Calculated properties

formula; symmetry; theory; result
Pt2RhGe; P4/mmm; DFT-r2SCAN; "mean Bader charge (Pt) -0.36 e; mean Bader charge (Rh) -0.01 e; mean Bader charge (Ge) 0.73 e"
Cr3P; I-4; DFT-r2SCAN; "mean Bader charge (Cr) 0.51 e; mean Bader charge (P) -1.53 e"
RbCrSnTe3; P21/m; r2SCAN+rVV10; "mean Bader charge (Rb) 0.79 e; mean Bader charge (Cr) 1.05 e; mean Bader charge (Sn) 0.48 e; mean Bader charge (Te) -0.77 e"
Fe2HfSi; Fm-3m; DFT-r2SCAN; "mean Bader charge (Fe) -0.55 e; mean Bader charge (Hf) 1.42 e; mean Bader charge (Si) -0.32 e"
Ti2W4Al3C3; C2/c; DFT-r2SCAN; "mean Bader charge (Ti) 1.43 e; mean Bader charge (W) 0.19 e; mean Bader charge (Al) 0.51 e; mean Bader charge (C) -1.71 e"
Li3Mg2NbO6; Fddd; DFT-r2SCAN; "mean Bader charge (Li) 0.90 e; mean Bader charge (Mg) 1.75 e; mean Bader charge (Nb) 2.84 e; mean Bader charge (O) -1.51 e"
NiRuPt14; Amm2; DFT-r2SCAN; "mean Bader charge (Ni) 0.54 e; mean Bader charge (Ru) 0.52 e; mean Bader charge (Pt) -0.08 e"
Zr2Br3Cl; Pmn2_1; r2SCAN+rVV10; "mean Bader charge (Zr) 1.37 e; mean Bader charge (Br) -0.66 e; mean Bader charge (Cl) -0.75 e"
La3Si2O; C2/c; DFT-r2SCAN; "mean Bader charge (La) 1.49 e; mean Bader charge (Si) -1.54 e; mean Bader charge (O) -1.37 e"
Sr2FeSnO6; P4/mmm; r2SCAN+U; "mean Bader charge (Sr) 1.64 e; mean Bader charge (Fe) 1.99 e; mean Bader charge (Sn) 2.60 e; mean Bader charge (O) -1.31 e"
HfNbSn; I4/mmm; DFT-r2SCAN; "mean Bader charge (Hf) 1.27 e; mean Bader charge (Nb) 0.29 e; mean Bader charge (Sn) -1.56 e"
MnIn2AlSe6; C2/c; r2SCAN+rVV10; "mean Bader charge (Mn) 1.21 e; mean Bader charge (In) 1.15 e; mean Bader charge (Al) 2.24 e; mean Bader charge (Se) -0.96 e"
La3InTe6; Cmc21; r2SCAN+rVV10; "mean Bader charge (La) 1.74 e; mean Bader charge (In) 0.82 e; mean Bader charge (Te) -1.01 e"
Rh5Sn; C2/m; DFT-r2SCAN; "mean Bader charge (Rh) -0.17 e; mean Bader charge (Sn) 0.87 e"
Li3V2O4F2; P21/m; r2SCAN+U; "mean Bader charge (Li) 0.90 e; mean Bader charge (V) 2.06 e; mean Bader charge (O) -1.26 e; mean Bader charge (F) -0.91 e"
Nb2Pd5Pt5; C2/m; DFT-r2SCAN; "mean Bader charge (Nb) 1.68 e; mean Bader charge (Pd) -0.14 e; mean Bader charge (Pt) -0.53 e"
Na2PdIrF8; P-1; DFT-r2SCAN; "mean Bader charge (Na) 0.92 e; mean Bader charge (Pd) 1.16 e; mean Bader charge (Ir) 2.18 e; mean Bader charge (F) -0.65 e"
C13H13BrCuN2O2; P-1; r2SCAN+rVV10; "mean Bader charge (N) -1.33 e; mean Bader charge (H) 0.12 e; mean Bader charge (Cu) 1.03 e; mean Bader charge (C) 0.24 e; mean Bader charge (O) -1.19 e; mean Bader charge (Br) -0.59 e"
C9H11Cl3N6Pt; P2_1/m; r2SCAN+rVV10; "mean Bader charge (Pt) 1.29 e; mean Bader charge (C) 0.30 e; mean Bader charge (N) -0.80 e; mean Bader charge (H) 0.20 e; mean Bader charge (Cl) -0.46 e"
RaCl2; Fm-3m; r2SCAN+rVV10; "mean Bader charge (Ra) 1.66 e; mean Bader charge (Cl) -0.83 e"
Ti6VZn5; Cmmm; DFT-r2SCAN; "mean Bader charge (Ti) 1.03 e; mean Bader charge (V) -0.50 e; mean Bader charge (Zn) -1.14 e"
cubic CsSnBr3; Pm-3m; r2SCAN+rVV10; "mean Bader charge (Cs) 0.89 e; mean Bader charge (Sn) 1.18 e; mean Bader charge (Br) -0.69 e"
Ag6ZnIn; P4/mmm; DFT-r2SCAN; "mean Bader charge (Ag) -0.13 e; mean Bader charge (Zn) 0.32 e; mean Bader charge (In) 0.45 e"
MnPtAu2; P4/mmm; DFT-r2SCAN; "mean Bader charge (Mn) 1.10 e; mean Bader charge (Pt) -0.48 e; mean Bader charge (Au) -0.31 e"